1. ZrTa2C3 in P21/m, (100) surface, 16.6 Å film: DFT (PBEsol) surface energy per unit area 3.5 J m⁻²
2. LiZrTa in P63/mmc, (10-10) surface, 8.2 Å film: optB88-vdW (remark: doubtful: it includes the strain energy of another functional's geometry) surface energy per unit area 1.5 J m⁻²
3. RuGe in Pm-3m, (1 1 0) slab, 8.6 Å film: DFT (PBE) surface energy per unit area 1.3 J m⁻²
4. Rh3Co2Al5 in C2/m, (1 0 0) slab, 18.0 Å film: DFT (r2SCAN) (remark: doubtful: it includes the strain energy of another functional's geometry) surface energy per unit area 2.4 J m⁻²
5. TaW in Cmmm, (010) surface, 9.3 Å film: DFT (PBEsol) (remark: doubtful: it includes the strain energy of another functional's geometry) surface energy per unit area 3.0 J m⁻²
6. ZrSnSe4 in Imma, (1 1 0) slab, 8.2 Å film: RPBE (remark: doubtful: it includes the strain energy of another functional's geometry) surface energy per unit area 0.2 J m⁻²
7. MgZn2O3 in C2, (1 0 0) slab, 14.5 Å film: DFT (PBE) surface energy per unit area 1.2 J m⁻²
8. ZnGaAl in R-3m, (0001) slab, 13.8 Å film: DFT (PBEsol) surface energy per unit area 0.7 J m⁻²
9. PbSn4Se5 in I4/mmm, (1 1 0) slab, 6.0 Å film: PET-MAD-S 1.6 (machine-learned potential) surface energy per unit area 0.1 J m⁻²
10. ordered ZnSe0.4Te0.6 in R3m, (11-20) slab, 6.3 Å film: DFT (PBEsol) surface energy per unit area 0.3 J m⁻²
11. low cristobalite (silicon dioxide), (1 0 0) slab, 10.2 Å film: DFT (PBE) surface energy per unit area 1.9 J m⁻²; vs measured: SiO2 (phase not stated): mean surface energy = 0.307 J/m² (silica)
12. MoP2 (molybdenum diphosphide) in Cmc2_1, (0 1 0) slab, 22.3 Å film: DFT (PBE) (remark: doubtful: it includes the strain energy of another functional's geometry) surface energy per unit area 1.3 J m⁻²